DFT results

Q: What does HSE06 give for the V_Ga-Se_As complex in gallium(III) arsenide (GaAs) (charge -1, spin 1/2, about Cs symmetry, nucleus: As with 4 Ga at 2.45 to 2.47 Å, 4.15 Å from the atom with the most spin, mean of 2 alike) (remark: probably depends on the cell's size; the isotropic part lacks core polarization; in a test radical the isotropic part was over 25% off the all-electron value)?
A: The ⁷⁵As principal hyperfine coupling constant of smallest magnitude is -1.20 MHz, the arsenic-75 hyperfine tensor eigenvalue with the middle absolute value is -1.51 MHz and the ⁷⁵As hyperfine principal component A_zz (largest in magnitude) is 28.4 MHz.